First-principles data

Within B2GP-PLYP-D3(BJ)//ωB97X-D3(BJ), gas-phase e⁻ + W(CO)$_{4}$(C5H5N) → W(CO)$_{4}$ + [C5H5N]⁺ + 2 e⁻ (py: pyridine) (remark: not checked against measurements) is found to have a thermochemical reaction threshold ΔE(0 K) of 11.08 eV.
Within r2SCAN on HSE06 geometries, a W dopant on a Ga site (WGa) in Ga1 In1 O4 Zn1 (space group P2/m) (Ga and Zn ordered in rows, charge +1, spin 1, about Cs symmetry, nucleus: O with 1 W at 2.03 Å and 3 In at 2.21 to 2.26 Å, 2.03 Å from the atom with the most spin) is found to have a ¹⁷O nuclear quadrupole coupling e²Qq/h of -0.76 MHz and a site spin magnetisation (Voronoi-cell integration) of 0.097 electrons.
Within ωB97M-V//r2SCAN+rVV10, the reaction Si(acac)* + Hacac(g) → Si(acac)2* + H* (on O) at a top Si atom (originally bonded to 4 O) on amorphous SiO2 with 1.4 free OH per nm² (1.45 nm² cell) (remark: not checked against measurements; a state may be metastable; another Si also takes a fifth neighbour, which the equation doesn't show; crowded by its periodic images; one patch of a glass that a learned potential made; the site is in a strained three-membered ring; the surface is metastable, as it has a lower form) is found to have a reaction energy for uptake of the ligand of -0.79 eV.
Within r2SCAN meta-GGA, diffusion of the pair of substitutional Cl and a vacancy on Si sites along the coincidence interface of tetragonal MoSi2(110) with Si-terminated 3C-SiC(111) (matched at 4:9 surface cells, rotated by 0.1°, SiC strained by -2% and -2.3%) (remark: this method missed its lab check; an idealized interface) is found to have a defect segregation energy, E$_{seg}$, from the MoSi$_{2}$ bulk to the boundary (negative for attraction) of -3.28 eV.